Calculated properties

| Compound | Symmetry | System | observed | Method | Remark | Result |
|---|---|---|---|---|---|---|
| RbKCd2Cl6 | P4/mmm | - | - | HSE06@PBE | - | calculated energy band gap 3.00 eV |
| GaAlNAs | P3m1 | - | - | r2SCAN | - | electronic density of states near the Fermi level (within about 0.4 eV) 0.076 states/eV per atom |
| SnCd2Se2Te | P-3m1 | (11-20) surface, 8.3 Å film | - | PBEsol | - | workfunction 4.46 eV |
| GeBiSbSe4 | R3m | freestanding sheet, 1L | - | HSE06 | - | calculated energy band gap 0.44 eV |
| Bi2Sb2As2Se2Te7 | - | freestanding sheet | - | PBE | - | average nearest-neighbor distance ⟨dNN⟩ 2.907 Å; vertical distance between the top and bottom atoms 7.404 Å; cell parameter a 4.209 Å; lattice constant b 22.01 Å; average distance from Sb to its 6 nearest neighbors 3.035 Å; average distance from As to its 6 nearest neighbors 2.945 Å |
| TiMo2Si6 (0 0 1) surface | C222 | 19.5 Å slab | - | PBE | - | surface energy per unit area 2.07 J/m2 |
| CuPt-type InGaAs2 | - | neutral missing Ga atom (v_Ga), 28-atom supercell, elemental reference states | - | PBEsol | - | E_form 3.19 eV |
| BaCaGa8 | Cmmm | - | - | PBE | - | electronic density of states near the Fermi level (within about 0.4 eV) 0.284 states/eV per atom |
| In2B (0 0 1) surface | Pnnm | 9.5 Å slab | - | PBE | - | workfunction 4.12 eV |
| PtTe | R-3m | sheet, 3 layers | - | PBE | - | electronic density of states near the Fermi level (within about 0.2 eV) 0.480 states/eV per atom |
| α-Bi2O3 (0 1 0) surface | - | 8.1 Å slab | bulk Bi2O3 (P21/c): band gap 2.8 eV (approximate) | PBEsol | - | calculated energy band gap 2.41 eV |
| CsCl-type CaTl | Pm-3m | - | - | PBE | - | electronic density of states near the Fermi level (within about 0.4 eV) 0.522 states/eV per atom |
| InGaAlN3 | P3m1 | - | - | HSE06 | - | calculated maximum gap around the Fermi energy 1.594 eV; calculated energy of the lowest unoccupied state relative to the highest occupied state 1.594 eV |
| Si3Ge | P-4m2 | - | - | r2SCAN | - | cell volume per atom 20.7 Å³ per atom |
| GaAlN2 (11-20) surface | P3m1 | 7.9 Å slab | - | PBE | - | calculated energy band gap 2.20 eV |
| SrFe2P4O14 | P-1 | - | - | r2SCAN+rVV10 | not the ground state | calculated maximum gap around the Fermi energy 1.724 eV; calculated energy of the lowest unoccupied state relative to the highest occupied state 1.724 eV |
| Ge3Si3N8 | P-6 | substitutional S impurity at the N site (S_N) (next to 1 Ge and 2 Si), site fraction 1/24 | - | PBE | - | cell parameter a 7.948 Å; c 3.062 Å; avg. dopant–NN distance (3 neighbors) 2.266 Å; ΔV_atom/V_atom 3.282 % |
| ScGa3O6 | Cm | - | - | PBE | doubtful: it includes the strain energy of another functional's geometry | heat of formation -2.15 eV per atom |
| Cd2SSe (11-20) surface | P3m1 | 4.2 Å slab | - | HSE06@PBE | - | calculated direct band gap 3.122 eV |
| Cd2SeTe | Pmn21 | (100) surface, 4.4 Å film | - | PBEsol+D3(BJ) | - | electron affinity (EA) 3.34 eV |
| B1 ScN (0 0 1) surface | - | 8.9 Å slab | - | PBE | - | electron affinity (EA) 3.44 eV |
| Y3GaSc6N10 | Pm | - | - | PET-MAD-S 1.6 (machine-learned potential) | - | heat of formation -1.88 eV per atom |
| Al4PAs3 | I-42m | - | - | PBEsol | - | cell volume per atom 22.3 Å³ per atom |
| Ge2SiC (11-20) surface | P3m1 | 5.3 Å slab | - | PBEsol | - | calculated energy band gap 0.00 eV |